Calculated properties

Formula	Case	Method	Mixing energy relative to isostructural Sn2SiGeSe8 and Sn2SiGeS8 sheets [meV/atom]
Sn2SiGeSe6S2	sheet	DFT-PBE	3.648
Sn2SiGeSe2S6	sheet	MACE-MPA-0 (machine-learned potential)	-2.109